Computed values

non-crystalline Si-Mg-B-O-N (cation ratio Si:Mg:B = 39:35:26, N/(N+O) = 0.22) | r2SCAN with HSE06's shift (remark: a learned potential made the glass) | computed Tauc gap: 5.613 eV | optical constant n at 633 nm: 1.674
amorphous Mo76Fe15N9 | r2SCAN meta-GGA (remark: a learned potential made the glass; some cells are partly ordered) | harmonic phonon specific heat at 100 K: 0.175 kJ/(kg K) | harmonic phonon specific heat at 150 K: 0.225 kJ/(kg K) | harmonic phonon specific heat at 200 K: 0.251 kJ/(kg K) | harmonic phonon specific heat at 250 K: 0.266 kJ/(kg K) | harmonic phonon specific heat at 300 K: 0.275 kJ/(kg K) | harmonic phonon specific heat at 400 K: 0.285 kJ/(kg K)